Computed values

Crystal	Symmetry	Case	Method	Remark	Result
SnGeSi$_6$	#25	-	DFT (PBEsol)	-	frequency of the lowest Γ-point optical mode (negative values denote imaginary frequencies) 68.24 1/cm
AuAg2Zn	P4/mmm	-	hybrid DFT (HSE06)	-	frequency of the lowest Γ-point optical mode (negative values denote imaginary frequencies) 82.87 1/cm
HZnOF	#62	under +4.5% shear between [100] and [010]	hybrid DFT (HSE06)	-	frequency of the lowest Γ-point optical mode (negative values denote imaginary frequencies) 63.95 1/cm
Al$_4$IrYSi$_2$	#123	-	DFT (PBEsol)	-	frequency of the lowest Γ-point optical mode (negative values denote imaginary frequencies) 43.92 1/cm
ZnV2O4	Fd-3m	-	PET-OMat-S (machine-learned potential)	not the ground state	frequency of the lowest Γ-point optical mode (negative values denote imaginary frequencies) 164.3 1/cm
Al$_5$Cu	#10	-	DFT (PBEsol)	-	frequency of the lowest Γ-point optical mode (negative values denote imaginary frequencies) 69.15 1/cm
Mo$_8$W	#139	(100)-plane biaxial strain: +3.6%	DFT (PBEsol)	-	frequency of the lowest Γ-point optical mode (negative values denote imaginary frequencies) 110.7 1/cm
Ni$_2$Mo	#191	-	WC	-	frequency of the lowest Γ-point optical mode (negative values denote imaginary frequencies) 46.09 1/cm
Rb$_2$KF$_3$	#139	-	SevenNet-l3i5 (machine-learned potential)	-	frequency of the lowest Γ-point optical mode (negative values denote imaginary frequencies) -108.0 1/cm
GdTaO4	P2/c	+2% biaxial strain in the (001) plane, other dimensions held	DFT (PBEsol)	-	frequency of the lowest Γ-point optical mode (negative values denote imaginary frequencies) 92.43 1/cm
Hf$_2$C	#162	-	SG4	-	frequency of the lowest Γ-point optical mode (negative values denote imaginary frequencies) 67.01 1/cm
Mg2Cd2HgTe5	R3m	-2.4% biaxial strain in the (0001) plane	DFT (r2SCAN)	-	frequency of the lowest Γ-point optical mode (negative values denote imaginary frequencies) 17.66 1/cm
Pt3Ga	Pm-3m	on the lattice of Pt3Pb	WC	-	frequency of the lowest Γ-point optical mode (negative values denote imaginary frequencies) 22.42 1/cm
Sn$_3$InLu$_2$O$_6$	#12	(010)-plane biaxial strain: -1%	SevenNet-l3i5 (machine-learned potential)	-	frequency of the lowest Γ-point optical mode (negative values denote imaginary frequencies) 46.70 1/cm
Ga$_3$Al$_3$P$_2$Bi$_4$	#156	-	PET-MAD-S 1.6 (machine-learned potential)	-	frequency of the lowest Γ-point optical mode (negative values denote imaginary frequencies) 24.76 1/cm
SnCa$_2$GeP$_4$	#82	-	DFT (r2SCAN)	-	frequency of the lowest Γ-point optical mode (negative values denote imaginary frequencies) 64.11 1/cm
V4Ga2CN	P-3m1	-	PET-MAD-S 1.6 (machine-learned potential)	-	frequency of the lowest Γ-point optical mode (negative values denote imaginary frequencies) 100.0 1/cm
CoMn$_2$Ge	#216	(001)-plane biaxial strain: -3%	HISS	doubtful: the run may have ended in a false, metastable or unconverged electronic or spin state	frequency of the lowest Γ-point optical mode (negative values denote imaginary frequencies) 102.1 1/cm
Ge$_3$Si$_5$	#160	-	MACE-MPA-0 (machine-learned potential)	-	frequency of the lowest Γ-point optical mode (negative values denote imaginary frequencies) 68.05 1/cm
VP2	C2/m	-1.6% uniaxial strain along [001]	DFT (r2SCAN)	-	frequency of the lowest Γ-point optical mode (negative values denote imaginary frequencies) 221.3 1/cm
TaNbAsP	Pmm2	-2% biaxial strain in the (001) plane	DFT (r2SCAN)	-	frequency of the lowest Γ-point optical mode (negative values denote imaginary frequencies) 69.74 1/cm
Al$_2$Cs$_2$As$_2$S	#12	-	DFT (r2SCAN)	-	frequency of the lowest Γ-point optical mode (negative values denote imaginary frequencies) 50.48 1/cm
K2RhO2F	P-3m1	-	DFT (PBEsol)	-	frequency of the lowest Γ-point optical mode (negative values denote imaginary frequencies) 102.7 1/cm; mean κ$_{lat}$ (T = 300 K) 10.77 W/m·K; κ$_L$ perpendicular to c at room temperature 13.81 W/m·K; κ$_L$,c(300 K) 4.681 W/m·K; κ$_l$,avg (300 K, no isotope scattering) 10.90 W/m·K; orientationally averaged electronic relative permittivity ε$_r$,∞ 5.176
PbGeO$_4$	#113	-	DFT (r2SCAN)	-	frequency of the lowest Γ-point optical mode (negative values denote imaginary frequencies) 87.81 1/cm
AuNaBaF$_6$	#5	-	DFT (PBEsol)	-	frequency of the lowest Γ-point optical mode (negative values denote imaginary frequencies) 44.18 1/cm
Cd$_2$GeSiAs$_4$	#82	-	DFT (LDA)	-	frequency of the lowest Γ-point optical mode (negative values denote imaginary frequencies) 45.81 1/cm
WHf$_2$N$_3$	#71	with the lattice vectors of Hf$_2$CrN$_3$	DFT (PBEsol)	-	frequency of the lowest Γ-point optical mode (negative values denote imaginary frequencies) -93.16 1/cm
AlCuMg$_2$Se$_4$	#121	(100)-plane biaxial strain: -3%	DFT (r2SCAN)	-	frequency of the lowest Γ-point optical mode (negative values denote imaginary frequencies) 62.90 1/cm
gallium monoxide	#44	-	SG4	-	frequency of the lowest Γ-point optical mode (negative values denote imaginary frequencies) 136.1 1/cm
ZnCdGe	#63	-	AM05	doubtful: the cell's symmetry or starting geometry may have kept it from a lower structure	frequency of the lowest Γ-point optical mode (negative values denote imaginary frequencies) -80.68 1/cm
HfPd2	P6/mmm	-	hybrid DFT (HSE06)	-	frequency of the lowest Γ-point optical mode (negative values denote imaginary frequencies) -68.07 1/cm
AlLiRb$_2$F$_6$	#225	-	DFT (PBEsol)	-	frequency of the lowest Γ-point optical mode (negative values denote imaginary frequencies) 111.8 1/cm